{"compound": "trigonal Ga3As2Sb", "space_group": "P31m, No. 157", "method": "HSE06", "calculated largest Eg near the Fermi energy [eV]": 0.409, "calculated ε(lowest unoccupied) − ε(highest occupied) [eV]": 0.409}
{"compound": "tetragonal Cu2InBS4", "space_group": "I-4, No. 82", "system": "antimony on the sulfur site (SbS), 1 in every 20 substituted", "method": "HSE06", "calculated largest Eg near the Fermi energy [eV]": 0.989, "calculated ε(lowest unoccupied) − ε(highest occupied) [eV]": 0.767, "total spin magnetic moment of the cell [μB]": 1, "maximum site-projected spin moment [μB]": 0.158}